crystal & space group & theory & remark & result \\
\hline
(101)-oriented orthorhombic iron diantimonide surface & Pnnm, No. 58 & r2SCAN & - & work function φ 4.68 eV \\
(10-10)-oriented trigonal lithium calcium orthophosphate surface & P31c, No. 159 & r2SCAN & perhaps lowered by a distortion & specific surface energy 1.42 J/m² \\
trigonal TiAl2FeN4 & P3m1, No. 156 & r2SCAN & the magnetic order is undecided & net magnetic moment μ 0.00 μB per atom \\
orthorhombic Ga4GeSiAs4 & Imm2, No. 44 & r²SCAN+rVV10 & - & net magnetic moment μ 0.00 μB per atom \\